Computed values

[r2SCAN+D3(BJ)] HfZrSe4 [C2/m], sheet, 2 layers: directionally averaged hole effective mass (harmonic mean) = 0.200 m_0
[PBE+D3(BJ)] MgPb [Pmma], (100) slab, 13.3 Å slab: work function φ = 3.89 eV
[PBE] Ba₂SrHfTi₂O₉ [Cmmm]: volumetric mass density = 6.412 g/cc, avg. NN distance r_NN = 2.165 Å, a-axis lattice constant = 5.749 Å, lattice constant b = 17.21 Å, lattice parameter c = 4.086 Å, mean separation ⟨d⟩ between titanium and its 6 closest neighbors = 2.013 Å
[rigid-ion Morse (force field)] ordered Si₀.₅Ge₀.₅O₂ [P6₃mc]: atomic volume = 18.9 Å³/atom
[LDA] delafossite PdCoO2 [R-3m], (11-20) surface, 7.0 Å film: D(E) averaged from about 0.2 eV below to about 0.2 eV above E_F = 0.553 states/eV per atom
[r2SCAN] Sr2MgWO6 [I4/m]: atomic volume = 12.4 Å³/atom
[PBE+U] ordered BaZr₀.₅Ti₀.₅O₃ [Fm-3m]: atomic volume = 14.2 Å³/atom
[PBE] MnP-type palladium monogermanide, (010) slab, 5.4 Å slab: avg. NN distance r_NN = 2.491 Å, slab thickness between the outermost nuclei = 3.401 Å, shortest nearest-neighbor distance = 2.489 Å